Calculated properties

DD-r2SCAN gives the silicon–oxygen complex (Si_{C}–O_{i}) in 4H-SiC (hexagonal C site, spin moment 1 μB in charge state -1 and 0 μB in charge state -2) (remark: one charge is never the lowest (negative U); such barriers missed their lab check, and real ones can be far lower) a classical capture barrier from the configuration-coordinate curves (electron capture at charge -1) of 0.03 eV, a Marcus capture barrier (electron capture at charge -1) of 0.02 eV and a Marcus capture barrier (hole capture at charge -2) of 0.96 eV.
r2SCAN predicts that Ca on Al's site next to a vacancy of N in wurtzite AlN [P63mc] (net spin 0 μB at charge +2 and 1 μB at charge +1) (remark: such barriers missed their lab check, and real ones can be far lower) has a classical capture barrier from the configuration-coordinate curves (electron capture at charge +2) of 2.19 eV, a Marcus capture barrier (electron capture at charge +2) of 2.05 eV, a classical capture barrier from the configuration-coordinate curves (hole capture at charge +1) of 0.01 eV and a Marcus capture barrier (hole capture at charge +1) of 0.02 eV.
DD-r2SCAN gives the magnesium–vacancy complex (Mg_{Al}–V_{O}) in sapphire (Al2O3) (total magnetic moment 1 μB for q = 0 and 0 μB for q = -1) (remark: such barriers missed their lab check, and real ones can be far lower) a classical capture barrier from the configuration-coordinate curves (electron capture at charge 0) of 1.29 eV and a Marcus capture barrier (electron capture at charge 0) of 1.01 eV.